{"formula": "a-InZnO (In:Zn = 2:1)", "case": "O atom (neighbours In at 2.11 Å (which has 5 O), In at 2.15 Å (6 O), In at 2.26 Å (6 O); 2.81 Å from the defect) at an O vacancy with one H 2.5 Å away (charge -1; as H on metal; the missing O was bonded to 4 In; the metals nearest to the vacant site are In at 1.6 Å, In at 1.9 Å, In at 2.4 Å, In at 2.6 Å and Zn at 3.6 Å)", "xc": "DFT-r2SCAN", "remark": "such values missed their lab check; a learned potential made the glass; it may ionize in a larger cell; metals trap two of the electrons, and in HSE06 such forms are almost never as stable as charge +1", "¹⁷O quadrupole coupling C_Q (eQV_zz/h) [MHz]": 3.05, "electric field gradient asymmetry parameter": 0.23}
{"formula": "the aqueous cleavage of the Si-N bond of Si(NH2)2-NH in the ring Si(NH2)2NH(SiH2NH)3 (a cluster model of silicon nitride) by F⁻", "case": "3 further explicit waters, etchant at 1 mol/L, associative path", "xc": "PBE0-D3(BJ)/SMD//B3LYP-D4", "remark": "this method missed its lab check", "Gibbs free energy of TS3 (Si-N bond cleavage) relative to the separated reactants at 25 °C [kJ mol⁻¹]": 85.4, "Gibbs free energy of the product complex relative to the separated reactants at 25 °C [kJ mol⁻¹]": 10.2}
{"formula": "a-GaZnO (Ga:Zn = 1:5)", "case": "O atom (neighbours Zn at 1.84 Å (which has 4 O), Zn at 1.88 Å (4 O), Zn at 1.89 Å (4 O); 3.08 Å from the defect) at an O vacancy holding two H (charge 0; as two H on metals; the missing O was bonded to 4 Zn; nearest metals Zn at 2.0 Å, Zn at 2.1 Å, Zn at 2.4 Å, Zn at 2.8 Å and Zn at 2.9 Å)", "xc": "LAK ΔSCF on r²SCAN geometries", "remark": "not checked against measurements; a learned potential made the glass; includes a lasting rearrangement of the glass", "core-electron binding energy shift ΔCEBE of O 1s from the O mean in the defect-free film [eV]": -0.84}
{"formula": "wurtzite AlN", "sg": "#186", "case": "Pt_Al center, charge +2, spin 1/2, about Cs symmetry, nucleus: Pt with 4 N at 1.97 to 2.03 Å, part of the defect and with the most spin", "xc": "r²SCAN on HSE06 geometries", "remark": "transition-metal guests' couplings missed their lab check; much of the isotropic part may be the PAW potential's error; the orbital term is left out, and may be large; in a test radical the isotropic part was over 25% off the all-electron value", "average of the three principal values of the ¹⁹⁵Pt hyperfine tensor [MHz]": -677}
{"formula": "Si₃N₄ on (111) silicon", "case": "N atom (bonded to 2 H at 1.03 to 1.04 Å and 2 Si at 1.82 to 1.83 Å; bonded to the added H; 3.0 Å into the amorphous Si3N4 from the interface) at interstitial H (charge +1; 3.3 Å into the amorphous Si3N4 from the interface) in a stack", "xc": "HSE06 ΔSCF", "remark": "atoms' shifts narrowly missed their lab check; one small model of the interface", "N 1s binding energy shift relative to the average inside the defect-free amorphous Si₃N₄ [eV]": 3.02}
{"formula": "the reaction Si2Cl6* → SiCl2SiCl3* + Cl* on Si-terminated PtSi(011) (axes b < a < c) precovered with 15.8 Si per nm²", "case": "1.58 nm² cell", "xc": "harmonic transition-state theory on RPBE//rev-vdW-DF2", "remark": "the search may have missed a lower arrangement of the layer; DFT didn't follow the whole path; may be too fast, as any rise to the separated fragments isn't counted", "log₁₀ of the surface reaction probability per collision from the gas phase at 300 °C": -16.5}
{"formula": "rutile TiO2", "sg": "P42/mnm", "case": "vacancy of O, charge 0, spin 1, about C1 symmetry, nucleus: Ti with 6 O at 1.98 to 2.05 Å, 7.52 Å from the atom with the most spin", "xc": "DD-PBE0 on HSE06 geometries", "local spin population from Voronoi analysis [electrons]": 0.582}
{"formula": "anatase TiO₂ supercell of 16 formula units with 1 In and 1 P substituting for Ti", "case": "zero-stress geometry in Pm, lowest-energy atomic arrangement found, directions of the perfect anatase cell, taking a ≤ b", "xc": "DFT-PBEsol", "remark": "not checked against measurements", "lattice constant a [Å]": 3.715, "b lattice parameter [Å]": 3.830, "c [Å]": 9.753, "cell volume per formula unit [Å^3]": 34.69}
{"formula": "a Ga dangling bond (backed by three N) with added SH near the interface of Al2SiO5 on GaN(0001)", "case": "0.8 Å into the GaN from interface 1, the Ga face, (0001), of GaN against Al2SiO5", "xc": "DFT-HSE06", "remark": "one site in one model; the passivant also bonds to other atoms; its depth differs with its charge", "total spin magnetisation in charge state +2 [μ_B]": 0.00}
{"formula": "a-InGaO (In:Ga = 1:5)", "case": "O atom (bonded to 1 In and 3 Ga at 1.98 to 2.28 Å), quenched structure 7, no defects", "xc": "HSE06 on r²SCAN geometries", "remark": "such values missed their lab check; a learned potential made the glass", "¹⁷O quadrupole coupling C_Q (eQV_zz/h) [MHz]": -2.54}
{"formula": "La₂O₃ (amorphous)", "case": "reaction La-O + H2O → La-OH + H-O of one molecule with one La-O bond, a single bond of length 2.45 Å selected for low TS energy, target La bound to 6 O, departing O bound to 4 La at 91°, 102° and 152° from the bond", "xc": "PBE0-D3(BJ) on r²SCAN+rVV10 geometries", "remark": "a learned potential made the glass", "calculated band gap Eg at Γ of the pristine host (no molecule present) [eV]": 5.41, "calculated zone-centre energy gap of the cell before the neighbouring molecule reacts [eV]": 5.43}
{"formula": "Si₃H₈(ads) → SiH₃SiHSiH₃(ads) + H(ads) on Si-terminated tetragonal MoSi₂(112), (CH₃)₃CN-precovered at 2.4 nm⁻²", "case": "supercell area of 1.65 nm²", "xc": "harmonic transition-state theory on RPBE//rev-vdW-DF2", "remark": "the barrier may be too low, as DFT didn't follow the whole path; the reactant is unbound in this method, so this means little", "log10 of the rate constant of the forward reaction in s⁻¹ at 200 °C": 0.3, "log10 of the rate constant of the forward reaction in s⁻¹ at 300 °C": 2.3, "log10 of the rate constant of the forward reaction in s⁻¹ at 400 °C": 3.7}
{"formula": "a-InZnO (In:Zn = 1:3)", "case": "In atom (bonded to 5 O; 2.99 Å from the defect) at interstitial H (charge -1; as a hydroxyl; nearest metals Zn at 2.4 Å, Zn at 2.9 Å, In at 2.9 Å, Zn at 2.9 Å and In at 3.0 Å)", "xc": "LAK on r²SCAN geometries", "remark": "such values missed their lab check, which had only other elements; a learned potential made the glass; it may ionize in a larger cell; metals trap two of the electrons, and in HSE06 such forms are almost never as stable as charge +1; includes a lasting rearrangement of the glass", "¹¹⁵In quadrupolar coupling constant C_Q [MHz]": -179}
{"formula": "Al₂Pt", "sg": "#225", "case": "Cr solute, rich limits from the elemental reference phases or the onset of spontaneous vacancy formation, neglecting secondary compound phases", "xc": "DFT-r2SCAN", "remark": "this method missed its lab check", "activation energy for Al-vacancy-mediated diffusion at equilibrium under Pt-rich conditions, referenced to the most stable site [eV]": 2.05, "equilibrium Ea for Al-vacancy-assisted diffusion from the ground-state site, Al-rich [eV]": 3.77}
{"formula": "zinc-blende BP", "sg": "#216", "case": "Re_B center, Δμi = 0 for all elements, relative to the elemental phases", "xc": "rev-vdW-DF2 with HSE06 band edges", "remark": "not checked against measurements", "defect formation energy E^f for a mid-gap Fermi level [eV]": 4.35, "favoured charge state with the Fermi energy at the middle of the band gap [e]": 0.00}
{"formula": "IrSi", "sg": "#62", "case": "diffusion of interstitial iodine, kick-out configuration with I in place of Si at the energy minimum, transport along the fastest axis [001], HI/H₂ atmosphere with 1 bar of each gas, hypothetical dilute solution with no compound forming", "xc": "r²SCAN+rVV10 + harmonic transition-state theory on rescaled r²SCAN geometries and vibrations", "remark": "not checked against measurements; the lowest interstitial has a host atom off its site, which may take a high barrier to reach; the small cell strains the interstitial, raising its energy; the small cell strains the saddle, raising its energy; one saddle of the network is mostly a move of host atoms, with an assumed prefactor; a lower path may have been missed; reaching this path from the most stable site may cost more", "log10 permeability in atoms/(m·s) at 100 °C": -103.2, "log10 permeability in atoms/(m·s) at 400 °C": -49.8, "log10 permeability in atoms/(m·s) at 800 °C": -24.9}
{"formula": "the aqueous cleavage of the Si-N bond of SiF3-N(SiH3)2 (a cluster model of silicon nitride) by acid hydrolysis with H3O⁺", "case": "2 further explicit waters, etchant at 1 mol/L, associative path", "xc": "ωB97M-V/SMD//B3LYP-D4", "remark": "this method missed its lab check", "Gibbs free energy of the reactant complex relative to the separated reactants at 25 °C [kJ mol⁻¹]": 35.6, "ΔG‡(TS1) vs. separated reactants (Si–O formation, 25 °C) [kJ mol⁻¹]": 61.5, "G(first intermediate, adduct) − G(separated reactants) at 25 °C [kJ mol⁻¹]": 59.7, "relative Gibbs energy of TS2 (hydrogen transfer, 25 °C, separated reactants as zero) [kJ mol⁻¹]": 74.1, "Gibbs free energy of the second intermediate (adduct) relative to the separated reactants at 25 °C [kJ mol⁻¹]": 40.4, "ΔG(separated reactants → adduct IM3) at 25 °C [kJ mol⁻¹]": 32.1}
{"formula": "*CH₃NH₂ → *CH₂NH₂ + *H over Pt(111)", "xc": "rev-vdW-DF2", "C–H distance in the transition state, breaking bond [Å]": 1.45, "ν‡ (magnitude of the imaginary frequency, fixed slab) [cm-1]": 968, "Bader charge on the adsorbate in the transition state (net) [e]": 0.31, "change in forward activation energy on including zero-point energy [eV]": -0.17}
{"formula": "diamond-cubic Ge", "sg": "Fd-3m", "case": "interstitial vanadium (V, which isn't a vacancy), at the measured lattice, charge +1, spin 2, about Td symmetry, nucleus: Ge with 4 Ge at 2.45 Å, 4.71 Å from the atom with the most spin, mean of 12 alike", "xc": "DFT-HSE06", "remark": "a mean over unlike nuclei or directions; the isotropic part lacks core polarization", "isotropic component of the germanium-73 hyperfine tensor [MHz]": -1.41, "b(⁷³Ge) (hyperfine tensor with A∥ = a + 2b) [MHz]": -0.02}
{"formula": "α-cristobalite SiO2(101) with 4.9 F per nm²", "case": "ligand transfer F* + HCOOH → HCOO* + HF, which hands HCOO to a top Si atom (originally bonded to 3 O and 1 F), 1.63 nm² cell", "xc": "HSE06-D3(BJ)//r²SCAN+rVV10", "remark": "not checked against measurements", "ΔE_ads before reaction (negative if bound) [eV]": -0.40, "energy of the separated products relative to the separated reactants [eV]": 0.51, "ΔE from separated reactants to adsorbed products, prior to desorption [eV]": 0.10, "reaction energy of the product desorption step [eV]": 0.41}
{"formula": "a-Ga₂O₃", "case": "O atom (of a hydroxyl; neighbours Ga at 1.88 Å (which has 4 O), Ga at 1.96 Å (6 O); H at 0.978 Å; 0.98 Å from the defect) at interstitial H (charge +1; as a hydroxyl; nearest metals Ga at 2.4 Å, Ga at 2.5 Å, Ga at 2.5 Å, Ga at 2.6 Å and Ga at 3.0 Å)", "xc": "LAK on r²SCAN geometries", "remark": "such values missed their lab check; a learned potential made the glass; the sign means little, as η is near 1", "¹⁷O quadrupole coupling C_Q (eQV_zz/h) [MHz]": 6.27, "electric field gradient asymmetry parameter": 0.91}
{"formula": "near-interface V_O–N complex for HfO₂/SiO₂ on Si(001)", "case": "0.1 Å inside the amorphous SiO₂ layer from interface 1, the top (001) Si face", "xc": "TASK", "remark": "one site in one model; shallow levels aren't counted", "Fermi-level-independent charge state within the band gap of Si [e]": -1}
{"formula": "an O vacancy near the interface of amorphous SiO2 on β-Ga2O3(010)", "case": "4.3 Å into the amorphous SiO2 from interface 1, at a site bonded to 2 Si, Fermi level at the VBM of β-Ga2O3, against O2 molecules", "xc": "DFT-r2SCAN", "remark": "one site in one model; a nearby site is lower; a lower state of another sort isn't counted; not converged with the cell's size; not checked against measurements", "defect formation energy E_f for q = +2 [eV]": 2.43}
{"formula": "the reaction SiH2Cl2* → SiHCl2* + H* on Si-terminated TaSi2(10-12) precovered with 3.9 N(CH3)2 per nm²", "case": "1.53 nm² cell", "xc": "rev-vdW-DF2", "remark": "this method missed its lab check on clean surfaces' barriers; the layer rearranges into a higher form than its reference, and a lower one may exist; getting through the layer probably has a higher barrier; it binds differently on the clean surface", "change in apparent activation energy relative to the clean surface, both measured from the gas phase [eV]": 0.68}
{"formula": "surface reaction cyclo[CH(SiI₃)CHCHCHCH]* -> cyclo[CH(SiI₂)CHCHCHCH]* + I* on mixed Ni–Si-terminated NiSi(010) (cell setting with b < a < c)", "xc": "rev-vdW-DF2", "remark": "not checked against measurements; a bond is so stretched that an adsorbate may be little more than its pieces", "reaction energy with each species adsorbed separately [eV]": -1.61}
{"formula": "gaseous MgCp2(NH3)", "case": "name: amminebis(cyclopentadienyl)magnesium", "xc": "B2GP-PLYP-D3(BJ)//ωB97X-D3(BJ)", "remark": "not checked against measurements", "VIE [eV]": 7.37, "IP_ad [eV]": 7.15}
{"formula": "rutile GeO2 (P42/mnm) with Hf on 4.17% of the Ge sites (1.5×10²¹ cm⁻³)", "case": "periodic array of neutral dopants, at the undoped r2SCAN lattice, no spin-orbit coupling", "xc": "LAK on r²SCAN geometries", "remark": "the same calculation in HSE06 missed its lab check", "calculated change in the gap between the host-like VBM and CBM on doping [eV]": 0.222}
{"formula": "the reaction cyclo[C(CH2O)CHCHCHCH]* + O* → cyclo[C(CHO)CHCHCHCH]* + OH* on Ir(100)", "xc": "rev-vdW-DF2", "C–H distance in the transition state, breaking bond [Å]": 1.40, "d(H–O) at the transition state for the incipient bond [Å]": 1.23, "ν‡ (magnitude of the imaginary frequency, fixed slab) [cm-1]": 1514, "Bader charge on the adsorbate in the transition state (net) [e]": -1.05, "change in forward activation energy on including zero-point energy [eV]": -0.18}
{"formula": "reactant complex of the gas-phase protolysis MoCp2Cl2 + HI → MoCp2ClI + HCl", "case": "spin singlet", "xc": "PW6B95-D3(BJ)//ωB97X-D3(BJ)", "remark": "not checked against measurements", "enthalpy relative to the separated reactants at 298 K [kJ mol⁻¹]": -35.8}
{"formula": "scandium at a Σ13 (510)[001] symmetrical tilt grain boundary in body-centered cubic molybdenum", "case": "on Mo sites, solute coverage 1.32 atoms/nm²", "xc": "PBEsol + Landauer transport", "remark": "the same calculation in r2SCAN missed its lab check on pure metals' clean boundaries; may not be converged", "added area-specific resistance vs. the undoped boundary [fΩ m²]": 0.125, "specific resistance [fΩ m²]": 0.685, "1 − T̄ (T̄ = mean electron transmission probability) [%]": 46.6, "Landauer–Büttiker conductance per unit area [×10¹⁵ S/m²]": 0.6797}
{"formula": "Al-terminated NiAl(100) slab with F substituted at one Al site 5.7 Å below the surface", "case": "F does not stay on-site when relaxed", "xc": "RPBE on rescaled rev-vdW-DF2 geometries", "remark": "the same calculation in rev-vdW-DF2 missed its lab check on pure metals; the clean slab may be magnetic", "substitution energy of F for Al (F referenced to gas-phase HF minus ½ H₂, Al to solid Al) [eV]": 3.82}
{"formula": "interstitial O atom close to the interface of amorphous SiO₂ with single-layer MoS₂", "case": "7.8 Å inward from interface 2 in amorphous SiO₂, bonded to 1 O + 1 Si at q = 0 and to 2 Si at q = -2", "xc": "HSE06+D3(BJ)", "remark": "one site in one model; a metastable level; this method missed its lab check", "Fermi level at the 0/-1 charge-state crossover, relative to the monolayer MoS₂ VBM [eV]": 1.24, "(0/-1) CTL below the CBM of monolayer MoS₂ [eV]": 0.88, "thermodynamic transition level ε(0/-1) relative to the valence band maximum of amorphous SiO₂ [eV]": 3.98, "(0/-1) charge transition level below the CBM of amorphous SiO₂ [eV]": 3.50, "Fermi level at the -1/-2 charge-state crossover, relative to the monolayer MoS₂ VBM [eV]": 0.82, "(-1/-2) CTL below the CBM of monolayer MoS₂ [eV]": 1.30}